Calculated properties

| formula | symmetry | case | theory | remark | result |
|---|---|---|---|---|---|
| tetragonal BaIrRhP2 | I-4m2, No. 119 | (100) surface, film 3.9 angstroms in thickness | HISS | - | DOS near E_F (about ±0.2 eV) 0.859 states/eV per atom |
| monoclinic NaBaTa2O6 | C2/m, No. 12 | O-site S (SO) (site 2 of 2), 1 out of 18 | r2SCAN | - | DOS near E_F (about ±0.4 eV) 0.178 states/eV per atom |
| cubic WO3 | Pm-3m, No. 221 | W-site Ga (GaW), 1 out of 8 | MS0 | - | theoretical energy separation between the highest filled and lowest empty states 0.000 eV |
| trigonal Ti5TaAl2C4 | P-3m1, No. 164 | neutral missing Ti atom (VTi) (site 1 of 3), 48-atom simulation cell, with respect to the elemental phases | PBEsol | - | defect formation energy 5.26 eV |
| TaIr2 | - | (010)-oriented film, about 12 Å thick, with gold in place of the outermost iridium | PBEsol | - | E_vac − E_F 4.79 eV |
| HfCoIn5 | P4/mmm | neutral Co vacancy, 28-atom cell, from the pure elements | HSE06 | doubtful: it includes the strain energy of another functional's geometry | defect formation energy -0.31 eV |
| Mg3Ir3ZnGa2 | P-62m | Ag substituting for Ir, 1 in 9 | PBEsol | - | DOS near E_F (about ±0.4 eV) 0.308 states/eV per atom |
| monoclinic La3Au2Si4 | C2/m, No. 12 | - | WC | - | DOS near E_F (about ±0.2 eV) 0.514 states/eV per atom |
| chalcopyrite AgAlS2 | - | Al-site Rh (RhAl), 1 out of 8 | LDA | doubtful: it includes the strain energy of another functional's geometry | substitution energy 3.94 eV |
| tetragonal Pd9Au2Zn | P4/mmm, No. 123 | - | r2SCAN | - | a 3.958 Å; c-axis lattice parameter 11.63 Å |
| Cr3Si-type Mo3Si | - | Mo-site Au (AuMo), 1 out of 24 | SOGGA | - | DOS near E_F (about ±0.4 eV) 0.537 states/eV per atom |
| orthorhombic Al4ZrTiO10 | Amm2, No. 38 | neutral missing Al atom (VAl) (site 1 of 2), supercell size: 48 atoms | HSE06 | - | mean outward relaxation of the nearest neighbours around the defect 0.166 Å; largest host-atom relaxation distance 0.342 Å |
| orthorhombic InGa2Sb3 | Cmc2_1, No. 36 | (110) surface, film 13.0 angstroms in thickness | PBEsol | - | theoretical VBM–CBM gap 0.69 eV |
| monoclinic TaWMo3 | Cm, No. 8 | (010) surface, film 4.5 angstroms in thickness | r2SCAN | - | E_vac − E_F 4.49 eV |
| tetragonal Ti2FeRh2CuAl2 | P-4m2, No. 115 | neutral Fe on the Cu site (FeCu), supercell size: 32 atoms | r2SCAN+rVV10 | - | DOS near E_F (about ±0.4 eV) 0.356 states/eV per atom |
| 2H-WSe2 | P63/mmc | Fe substituting for W, 1 in 8 | r2SCAN+rVV10 | - | a 3.308 Å; c-axis lattice parameter 13.08 Å; average distance from the dopant site to its 6 nearest neighbors 2.475 Å; per-atom volume change ΔV/V_0 -0.066 % |